{"compound": "ordered LiTe0.5S1.5(001) surface", "space_group": "#14", "system": "3.8 Å thick film", "method": "r2SCAN", "remark": "doubtful: it includes the strain energy of another functional's geometry", "surface energy γ [J/m2]": 0.20}
{"compound": "MgZr4Rh5(101) surface", "space_group": "#123", "system": "12.7 Å thick film", "method": "PBEsol", "surface energy γ [J/m2]": 2.27}